First-principles data

HSE06 with spin–orbit coupling run on AgCuS (Cmcm), electrons finished: thermoelectric power at 600 K and a carrier density of 1e+18 cm⁻³ = -595 uV/K, thermoelectric power at 600 K and a carrier density of 1e+19 cm⁻³ = -400 uV/K, thermoelectric power at 600 K and a carrier density of 1e+20 cm⁻³ = -230 uV/K, thermoelectric power at 600 K and a carrier density of 1e+21 cm⁻³ = -94 uV/K